Computed values

With PBE, we obtain for Ni₃PtGeSi₃ (Pm) (+1.5% strain applied along the [001] axis) an a-axis length of 5.295 Å, a b of 3.450 Å, a lattice constant c of 5.914 Å, a D_calc of 8.117 g cm⁻³, an average nearest-neighbor distance ⟨d_NN⟩ of 2.345 Å and a shortest Ge–neighbor distance in the first coordination shell of 2.329 Å.
Calculations on BaSrHf2O6 (R3m) with PBEsol yield an average electron effective mass of 0.47 m_e.
Calculations on a sheet of Hf3ZrSe8 with HSE03 yield an ionization energy of 6.02 eV.
Calculations on Hf2TiSiO8 (I-4m2) (-1% biaxial strain in the (001) plane) with LDA (remark: doubtful) yield an orientationally averaged effective hole mass (harmonic average) of 6.076 m_e.
With HSE06@PBE, we obtain for a sheet of Ga2SeS (+1.5% biaxial strain in its plane) a calculated minimum direct band gap of 2.946 eV.
With PBEsol, we obtain for PdNi₇ (Fm-3m) an elastic stiffness constant C44 of 138.1 GPa, a maximum atom-resolved spin moment of 0.742 μ_B, a Voigt-Reuss-Hill Poisson ratio ν_VRH of 0.303, a v_L (polycrystal) of 6.033 km/s, a polycrystalline transverse sound velocity of 3.207 km/s and a Debye temperature derived from elastic moduli of 479.9 K.
With LDA, we obtain for Ti₃N₂O₃ (Cmc2₁) an average electron effective mass of 1.22 m_e.
With PBE0@PBE, we obtain for SnGeSiS₆ (Cc) (pressure: 2 GPa) a calculated band-gap energy of 3.39 eV.
Calculations on GeO₂ (C2/c) with PBEsol yield an average electron effective mass of 0.47 m_e.
Calculations on InPS4 (I-4) (+2% uniaxial strain along [100]) with PBE yield a lowest Γ-point phonon frequency excluding acoustic modes (imaginary reported as negative) of 75.02 cm-1, an average electronic part of the relative permittivity of 5.300 and a zero-frequency electronic refractive index (directional average) of 2.302. As measured, unstrained InPS4 (I-4) has a refractive index of 2.3963 (at 546 nm, in the basal plane).
With HSE06, we obtain for NbTaK₂O₆ (R3m) a calculated minimum direct band gap of 3.538 eV.
Calculations on a 2D form of MgC₁₂ (using the CdC₁₂ cell parameters) with PBEsol yield a calculated band-gap energy of 0.00 eV.
With PBEsol, we obtain for a 2D form of GeSe (isotropic in-plane strain of -1%) an ionization energy of 4.10 eV.
With rev-vdW-DF2, we obtain for h-BN (P6₃/mmc) (ε = +2% along [11-20], all other strain components zero) a calculated band-gap energy of 3.43 eV. Experiment gives unstrained BN (hexagonal, P63/mmc) a band gap of 5.97 eV (bulk).
Calculations on Hg₂Na₂CTe (P-6m2) with MACE-MPA-0 (machine-learned potential) yield a lowest Γ-point phonon frequency excluding acoustic modes (imaginary reported as negative) of -125.4 cm-1.
Calculations on FeNa₂O₃ (Cmc2₁) ((001) plane strained biaxially by +1%, remaining dimensions unchanged) with PBEsol (remark: doubtful: the gap is so narrow that the bands may be inverted) yield an orientationally averaged effective hole mass (harmonic average) of 1.806 m_e.